Within ωB97X-D3(BJ), gaseous VF4⁻ (triplet, anion of: vanadium tetrafluoride) is found to have a distance between the central V atom and a coordinating F atom of 1.838 Å, a min ∠F-V-F of 109 deg and a largest ∠F–V–F of 110 deg.

gaseous VF⁺ (quartet, cation of: vanadium monofluoride) was studied in ωB97X-D3(BJ), where its r(V-F) equals 1.723 Å.